Simulation summary

| crystal | space group | case | theory | remark | result |
|---|---|---|---|---|---|
| Ag1 Cd2 In1 Se4 | Cm | - | DFT-HSE06 | - | mean electron mass 0.10 electron masses |
| Al6 In1 Sb7 | R3 | - | SevenNet-0+D3(BJ) (machine-learned potential) | - | elastic constant C44 14.89 GPa; Poisson's ratio (Hill average) 0.361; Vickers hardness (empirical estimate) 2.452 GPa; longitudinal speed of sound in a polycrystal 4.090 km/s; transverse speed of sound in a polycrystal 1.906 km/s; elastic Debye temperature 205.7 K |
| Al2 Au1 Pd1 | P-3m1 | - | DFT (LDA) | - | volume 16.9 Å³ per atom |
| ZrNb3Si2 | Fmm2 | - | DFT-r2SCAN | - | volume 16.9 Å³ per atom |
| K1 Np2 Te6 | Immm | +3% isotropic strain within the (001) plane | DFT-PBEsol | doubtful: the k-mesh, or the interpolation on it, may be too coarse | largest spin moment on one atom 3.469 μB |
| alpha-Mg2C3 | - | - | mTASK | - | onset of strong absorption (10 per μm) 3.977 eV; reflectance at 589 nm 15.73 %; refractive index at 589 nm 2.315; extinction coefficient at 589 nm 0.000; refractive index at 193 nm 1.373; extinction coefficient at 193 nm 1.799 |
| CdSn2Te3 | I4/mmm | - | vdW-DF2 | - | density of states within about 0.2 eV of the Fermi level 0.205 states/eV per atom |
| tetragonal AgGaS2 | - | -0.8% isotropic strain within the (100) plane | SG4 | - | mean electron mass 0.14 electron masses |
| Mo2NiCo | P4/mmm | - | r2SCAN+rVV10 | doubtful | density of states within about 0.2 eV of the Fermi level 0.834 states/eV per atom; mean Fermi velocity 3.359 10⁵ m/s |
| Cd3 Mg2 S3 Se2 | Imm2 | -0.5% uniaxial deformation along [001] | DFT-r2SCAN | - | volume 25.6 Å³ per atom |
| Ga2 Se1 Te2 | R3m | - | BEEF-vdW | doubtful: it includes the strain energy of another functional's geometry | energy of formation -0.20 eV per atom |
| Co1 Ir1 Lu2 | P4/mmm | pressure: 2.5 GPa | PBEsol+DMFT | - | largest lasting moment of a d shell in the paramagnet 0.467 μB; largest instantaneous moment of a d shell 1.493 μB; mass enhancement of the quasiparticles 1.790 |
| Os4 Pt5 | I4/mmm | - | PET-OMat-S (machine-learned potential) | - | energy of formation 0.06 eV per atom |
| Cu2 Si1 Sr1 Te4 | I222 | - | DFT-r2SCAN | - | energy of formation -0.51 eV per atom |
| MnPt6In | P4/mmm | - | r2SCAN+SOC | - | density of states within about 0.2 eV of the Fermi level 0.754 states/eV per atom; largest spin moment on one atom 4.039 μB; largest orbital moment on one atom, in size 0.019 μB |
| Al2 O6 Sn1 Sr1 | P-3m1 | - | PBE0 | - | calculated smallest direct gap 3.611 eV |